Simulation summary

Task: estimate the r2SCAN result for a (1 1 0)-oriented Sc2Sb surface (P4/nmm) (terminated by half a layer of Sc over ScSb).
Answer: atom-projected moment m of the Sc atoms closest to the surface 0.65 μB

Task: estimate the r2SCAN result for the (11-1) surface of Ba3Y2Cu2PtO10 (C2/m) (ending in O over BaCu).
Answer: atom-projected moment m of the Cu atoms closest to the surface 0.52 μB

Task: estimate the r2SCAN+U result for a (0 1 0)-oriented Mn3SiO4F2 surface (Pnma) (terminated by Mn over F).
Answer: atom-projected moment m of the Mn atoms closest to the surface 3.95 μB

Task: estimate the r2SCAN+U result for a (0 1 0)-oriented Tutton salt Rb2Ni(SeO4)2·6H2O surface (terminated by O over OH).
Answer: atom-projected moment m of the Ni atoms closest to the surface 1.73 μB

Q: What does r2SCAN+U give for the (103) surface of Ruddlesden-Popper Sr3Fe2O6 (I4/mmm) (ending in Sr over 2 O)?
A: The atom-projected moment m of the Fe atoms closest to the surface is 3.63 μB.

Q: What does r2SCAN give for a (0001)-oriented hcp gadolinium metal surface (P63/mmc) (terminated by Gd over Gd)?
A: The atom-projected moment m of the Gd atoms closest to the surface is 7.83 μB.

Task: estimate the r2SCAN result for the (010) surface of Y2Co3Si5 (C2/c) (ending in Si over Si and Y2Co2).
Answer: atom-projected moment m of the Co atoms closest to the surface 0.11 μB

Task: estimate the r2SCAN+U result for a (10-11)-oriented paraelectric hexagonal YMO surface (terminated by half a layer of Y over 2 O).
Answer: atom-projected moment m of the Mn atoms closest to the surface 3.11 μB

Q: What does r2SCAN give for a (1 1 0)-oriented Ni4Pt surface (I4/m) (terminated by Ni over Ni and Pt)?
A: The atom-projected moment m of the Ni atoms closest to the surface is 1.05 μB and the atom-projected moment m of the Pt atoms closest to the surface is 0.35 μB.

Q: What does r2SCAN give for a (1 1 0)-oriented tetragonal NbRu surface (terminated by NbRu over NbRu)?
A: The atom-projected moment m of the Ru atoms closest to the surface is 0.00 μB.

Task: estimate the r2SCAN result for a (1 1 0)-oriented Co2AlSi surface (Fm-3m) (terminated by Co2AlSi over Co2AlSi).
Answer: atom-projected moment m of the Co atoms closest to the surface 0.81 μB

Task: estimate the r2SCAN result for a (0001)-oriented Ti6In2N surface (P-3m1) (terminated by 2 Ti over TiIn).
Answer: atom-projected moment m of the Ti atoms closest to the surface 0.69 μB

Q: What does r2SCAN give for a (1 1 1)-oriented D03 Fe3Ge surface (terminated by half a layer of Ge over Fe)?
A: The atom-projected moment m of the Fe atoms closest to the surface is 3.02 μB.

Q: What does r2SCAN+U give for a (1 0 1)-oriented RbMnF4·H2O surface (C2/c) (terminated by H (out of FH) over Rb, F (out of FH) and O)?
A: The atom-projected moment m of the Mn atoms closest to the surface is 3.21 μB.

Q: What does r2SCAN give for the (110) surface of TiFeIrIn (F-43m) (ending in TiFeIrIn over TiFeIrIn)?
A: The atom-projected moment m of the Fe atoms closest to the surface is 2.93 μB.

Task: estimate the r2SCAN+U result for a (0001)-oriented Mn4B2S6O25 surface (P-3) (terminated by Mn over 3 O).
Answer: atom-projected moment m of the Mn atoms closest to the surface 4.01 μB